[r2SCAN+U] Na₄CoPoO₆ (P2/c, no. 13): site moments (Co) = 2.62 μB
[r²SCAN] MnPd₇Sb₂Te₂ (I4/mmm, no. 139): site moments (Mn) = 4.21 μB
[r2SCAN+rVV10] PuOBr₂ (Immm, no. 71): site moments (Pu) = 3.45 μB, site moments (O) = -0.12 μB, site moments (Br) = -0.04 μB
[r2SCAN+U] CdCrO3 (P-1): site moments (Cr) = 1.72 μB
[r2SCAN+rVV10] CoTiTe₂ (Cmce, no. 64): site moments (Co) = 1.32 μB, site moments (Ti) = -0.36 μB
[r²SCAN] Sr₂NiRh₄As₃ (P4̄m2, no. 115): site moments (Ni) = 0.73 μB
[r2SCAN+U] Ba2YUO6 (I4/m): site moments (U) = 0.90 μB
[r²SCAN] Sc₂AlCrS₆ (R3, no. 146): site moments (Cr) = 2.75 μB
[r2SCAN+U] Li₄FePdO₆ (C2, no. 5): site moments (Fe) = 3.40 μB
[r2SCAN+rVV10] Rb4VSe4 (P42/nmc): site moments (V) = 0.98 μB
[r²SCAN] ZrMnCu4 (F-43m): site moments (Zr) = -0.17 μB, site moments (Mn) = 4.09 μB
[r²SCAN] K₂NiNp₃O₁₂ (C2/m, no. 12): site moments (Ni) = 1.59 μB